r2SCAN meta-GGA predicts that a (010) slab of Au2Ba8P (C2/m) (9.9 Å thick) has a density of states N(E) averaged over approximately EF ± 0.2 eV of 1.067 states/eV per atom.
r2SCAN meta-GGA predicts that Ge substituting for Al (site 1 of 3) in GaAl5N5P (R3) (1 in 10) has a total spin moment per cell of 0.983 μ_B and a highest spin moment of any atom of 0.214 μ_B.
r2SCAN meta-GGA predicts that a (110) slab of Cu2HfSc3 (P4mm) (4.5 Å thick) has a total magnetic moment per atom of 0.16 μB per atom.
HSE06 hybrid DFT predicts that N incorporated on the C sublattice (next to 4 Si) in ordered Ge3.5Si3.5C (P1) (1-in-4 replacement) has a calculated energy separation between the highest filled and lowest empty states of 0.000 eV.
GGA-PBEsol predicts that an atomically thin sheet of Sn3S4Se2 has a VBM depth below vacuum of 6.16 eV.
r2SCAN meta-GGA predicts that Zr12Ag2ZnGa (Fm-3) has a crystallographic density Dx of 7.148 g/cm^3, an average nearest-neighbour interatomic distance of 2.837 Å, a unit-cell parameter a of 11.03 Å, a mean interatomic distance between gallium and its 12 nearest neighbouring atoms of 3.082 Å and a mean interatomic distance between zinc and its 12 nearest neighbouring atoms of 3.084 Å.
r2SCAN meta-GGA gives In2CuAsTe2 (I-4m2) a unit-cell parameter a of 4.383 Å, a c lattice constant of 18.57 Å, a crystallographic density Dx of 5.803 g/cm^3, an average nearest-neighbour interatomic distance of 2.620 Å and a minimum atomic pair distance r_min of 2.584 Å.
HSE06 hybrid DFT gives the (100) surface of IrBiSe (P21/c) (12.7 Å film) (remark: doubtful: this k-mesh is coarse for a metal) an E_vac − E_CBM of 4.29 eV.